Simulation summary

[DFT-LDA] Co2Pt2NiAl in P4mm: density of states within about 0.2 eV of the Fermi energy = 1.026 states/eV per atom, spin polarization near the Fermi level = -45.56 %, highest spin magnetic moment among all atomic sites = 1.804 μB
[rVV10] (110)-oriented Mg3RhAg2 surface in P4/mmm, film thickness 11.2 Å: calculated bandgap = 0.00 eV
[r2SCAN meta-GGA] MgTi4O8 in I-4m2, V_O^0 (3-fold site), 26 atoms per supercell, pure elements as reference: defect formation enthalpy ΔHf = 5.97 eV
[PBEsol+D3(BJ)] Cu6SnO8 in Fm-3m, V_Cu^0, 30 atoms per supercell, pure elements as reference (remark: doubtful: it includes the strain energy of another functional's geometry): defect formation enthalpy ΔHf = 1.57 eV
[PET-MAD-S 1.6 (machine-learned potential)] CsGaSe2 in C2/c: bulk modulus B0 = 14 GPa
[DFT (PBEsol)] Sr2CdAs2 in Cmc21, Sn substituting for As (6-fold site), 1 in 12 (remark: doubtful: the moment doesn't fit the electron count, so bands are partly filled on this k-mesh): net magnetic moment of the simulation cell (spin only) = 0.667 μB, highest spin magnetic moment among all atomic sites = 0.143 μB
[r2SCAN meta-GGA] (110)-oriented BaAu2Al3 surface in C2/m, film thickness 8.4 Å: density of states within about 0.2 eV of the Fermi energy = 0.451 states/eV per atom
[HSE06 hybrid DFT] (101)-oriented Ta5W surface in P4/mmm, film thickness 12.4 Å: calculated bandgap = 0.00 eV
[PET-MAD-S 1.6 (machine-learned potential)] Y3RhIn2Al3 in P-62m: formation energy = -0.78 eV per atom
[SCAN0] In3As2Sb in P63mc, As_Sb^0, simulation box of 36 atoms: calculated largest energy gap near the Fermi level = 0.578 eV, calculated HOMO-LUMO gap = 0.578 eV
[r2SCAN+SOC] Ti2NbRu6Al3 in P-3m1, neutral Nb-on-Ru antisite (next to 4 Al, 3 Nb and 1 Ti), 36-atom cell: density of states within about 0.4 eV of the Fermi energy = 0.525 states/eV per atom
[r2SCAN meta-GGA] ScIn in P4/mmm, neutral In vacancy, 32-atom cell, Sc-rich: defect formation enthalpy ΔHf = 1.12 eV
[WC] Ag4Ni5 in C2/m (remark: doubtful: it includes the strain energy of another functional's geometry): formation energy = 0.17 eV per atom
[DFT (PBEsol)] Mn4AuSiC2 in P-6m2, neutral Si-on-Au antisite, 32-atom cell, from the pure elements: defect formation enthalpy ΔHf = -0.28 eV
[DFT-LDA] (10-10)-oriented K2Mg2Si2O7 surface in P-31m, film thickness 4.4 Å: VBM depth below vacuum = 4.15 eV
[HSE06 hybrid DFT] Pd6Au2Ag in C2/m, (100) surface, 8.4 Å film: work function Φ = 5.00 eV
[DFT (PBEsol)] In3Ga3N4As2 in P3m1: density of states within about 0.4 eV of the Fermi energy = 0.172 states/eV per atom
[DFT (PBEsol)] Ti7Sn4 in R-3m: lowest optical phonon frequency at Γ (imaginary shown as negative) = 69.37 cm⁻¹
[DFT (PBEsol)] TiGeO4 in P21212, Sb_Ge, substituted fraction x = 1/8: energy of substitution = 1.58 eV
[r2SCAN+SOC] ZrPdIn2 in P4/mmm: density of states within about 0.4 eV of the Fermi energy = 0.418 states/eV per atom
[r2SCAN-L] In3B3P5As in P3m1, Si_B (next to 3 As and 1 P), substituted fraction x = 1/9: density of states within about 0.4 eV of the Fermi energy = 0.101 states/eV per atom
[r2SCAN meta-GGA] tetragonal lead tetroxide, Bi_Pb (6-fold site), substituted fraction x = 1/12: a = 8.936 Å, lattice constant c = 6.668 Å, avg. dopant–NN distance (6 neighbors) = 2.247 Å, per-atom volume change ΔV/V0 = 1.337 %
[HSE06 hybrid DFT] pyrite-type GeN2, B_N, substituted fraction x = 1/16 (remark: doubtful: it includes the strain energy of another functional's geometry): energy of substitution = 2.48 eV
[rev-vdW-DF2] Nb3MoAl2C2 in P3m1, Cr substituting for Nb (site 1 of 3), 1 in 12 (remark: doubtful: it includes the strain energy of another functional's geometry): energy of substitution = 1.19 eV